DFT results

Mn2ThU7N16 (space group Amm2)
functional: r²SCAN
magnetic moment per atom: 0.08 μB per atom

palladium copper gold boride (Pd<sub>6</sub>Cu<sub>4</sub>Au<sub>6</sub>B) (space group Im-3m)
functional: r²SCAN
magnetic moment per atom: 0.00 μB per atom